First-principles data

crystal	space group	system	functional	remark	result	lab value
ZrPtSe4 (zirconium platinum selenide)	-	two-dimensional crystal	PBEsol	-	ionization potential (IP) 4.99 eV	-
rock-salt rubidium chloride	Fm-3m	-	r²SCAN	-	static εr 4.8	static permittivity 4.91 (298 K, at 5 kHz)
intermetallic Ba3Sn2	P4_32_12	under uniaxial strain of +0.5% in the [001] direction	r²SCAN	-	volume per atom 40.2 A^3/atom	-
ordered Ge0.875Si0.125	Cmm2	biaxially strained by -1% in the (001) plane	r²SCAN	doubtful: the gap is so narrow that the bands may be crossed or inverted	calculated Eg 0.13 eV	-
Na2ZnSnO4 (sodium zinc tin oxide)	P1	-	mBJ	-	electron effective mass m* 0.49 m0	-
intermetallic NiAgIn4	I422	-	PBE	-	electronic density of states near the Fermi level (within about 0.2 eV) 0.500 states/eV per atom	-
SnSi2O6	C222	-	r²SCAN	-	volume per atom 16.1 A^3/atom	-
ordered Ta0.5Nb0.5P2	Cm	-	WC	-	volume per atom 15.7 A^3/atom	-
intermetallic Ni3Cu3Sn2	P-6m2	+4.5% [11-20]/[1-100] shear strain	LDA	-	calculated Eg 0.00 eV	-
SnMgSe2 (tin magnesium selenide)	P4mm	under an applied pressure of 4 GPa	PBE	doubtful	electronic density of states near the Fermi level (within about 0.4 eV) 0.178 states/eV per atom	-
AlScInN3 (aluminum scandium indium nitride)	P3m1	-	PBE	-	static εr 37.8	-
SnGeSi4	Cm	under uniaxial strain of +2.4% in the [100] direction	r²SCAN	-	strain energy 6.838 meV per atom; uniaxial stress (tension positive) 3.743 GPa	-
CaCu5-type YNi5	-	biaxially strained by +2% in the (0001) plane	PBEsol	-	electronic density of states near the Fermi level (within about 0.2 eV) 1.095 states/eV per atom; spin polarisation in the vicinity of the Fermi level -20.79 %; largest on-site spin moment 0.319 μB; strain energy 9.525 meV per atom; mean in-plane stress σ∥ (positive = tensile) 5.698 GPa	-
lithium orthoantimonate	Pmn2_1	-	PET-OMAD-S (machine-learned potential)	-	bulk modulus 60 GPa	-
Ni	Fm-3m	spins alternating (111) planes	PW91	-	calculated Eg 0.00 eV	Ni (Fm-3m): band gap 0 eV (a metal, no gap)
Mg5SnO6	Cm	-	HSE06@PBE	-	calculated Eg 2.71 eV	-
molybdenum	-	-	PBEsol	-	electronic density of states near the Fermi level (within about 0.2 eV) 0.627 states/eV per atom; average vF 7.937 10⁵ m/s; Voigt–Reuss–Hill shear modulus 124.9 GPa; polycrystalline Young's modulus (Hill) 326.3 GPa; stiffness matrix element C11 494.1 GPa; stiffness matrix element C12 175.3 GPa	shear modulus 125 GPa (bcc, polycrystal), Young's modulus 320 GPa (fiber), C11 440.8 GPa (single crystal, 298 K, adiabatic), C12 168 GPa (single crystal, 298 K)
NaCu3O2 (sodium copper oxide)	R-3m	-	PBEsol	-	enthalpy of formation -0.64 eV/atom	-
intermetallic Ru3Ir	Pmm2	biaxially strained by +4.5% in the (001) plane	PBE	-	cell parameter a 2.851 Å; b lattice parameter 4.511 Å; cell parameter along the c axis 4.612 Å; crystallographic density Dx 13.87 g cm⁻³; avg. NN distance rNN 2.707 Å; shortest center-to-vertex distance in the Ir coordination polyhedron 2.710 Å	-
VMoC (vanadium molybdenum carbide)	P3m1	biaxially strained by -1% in the (11-20) plane	PBE	-	electronic density of states near the Fermi level (within about 0.2 eV) 0.479 states/eV per atom; average vF 4.629 10⁵ m/s; strain energy 4.166 meV per atom; mean in-plane stress σ∥ (positive = tensile) -5.651 GPa	-
GaAl2As3 (gallium aluminum arsenide)	I-4m2	under uniaxial strain of +2% in the [001] direction	PBE+D3(BJ)	-	volume per atom 23.1 A^3/atom	-
aluminium antimonide	Cmcm	under uniaxial strain of +3% in the [010] direction	PBEsol	-	electronic density of states near the Fermi level (within about 0.2 eV) 0.375 states/eV per atom; uniaxial stress (tension positive) 1.510 GPa	-
TiMoSi4 (titanium molybdenum silicide)	F222	-	r²SCAN+rVV10	-	electronic density of states near the Fermi level (within about 0.2 eV) 0.315 states/eV per atom	-
intermetallic AlMn	P4/mmm	-	r²SCAN	not the ground state; doubtful: it relaxed to a cell whose proportions differ from the given one's by over 8%	net magnetization 0.00 μ_B/atom	-
ScAl3O6 (scandium aluminum oxide)	R3	keeping the ScGa3O6 lattice	PBE0	-	calculated Eg 6.91 eV	-
ordered W0.5Mo0.5S2	-	two-dimensional crystal, biaxially strained in plane by +1.5%	SevenNet-l3i5 (machine-learned potential)	-	strain energy 6.589 meV per atom; average in-plane stress (tensile positive) 2.337 N/m	-
TiVSi2 (titanium vanadium silicide)	Cmmm	-	PBEsol	-	D(EF) 0.659 states/eV per atom; average vF 3.292 10⁵ m/s	-
tetragonal caesium superoxide	I4/mmm	biaxially strained by -1.2% in the (001) plane	PBEsol	-	(001) out-of-plane strain 0.216 %	-
AlAsO4	P3121	+1.5% biaxial strain in the (0001) plane	PBEsol	-	strain energy 0.753 meV per atom; mean in-plane stress σ∥ (positive = tensile) 0.847 GPa	-
Zn3STe2	C222	-	PBEsol	-	cell parameter a 5.833 Å; b lattice parameter 17.43 Å; cell parameter along the c axis 5.819 Å; crystallographic density Dx 5.426 g cm⁻³; avg. NN distance rNN 2.448 Å; shortest center-to-vertex distance in the Zn coordination polyhedron 2.372 Å	-
HfSiC2	Cm	-	PBEsol	without LO-TO splitting	highest-frequency Γ mode without LO–TO splitting 852 1/cm	-
Pd2Au	Cmcm	at 8 GPa	r²SCAN+rVV10	-	calculated Eg 0.00 eV	-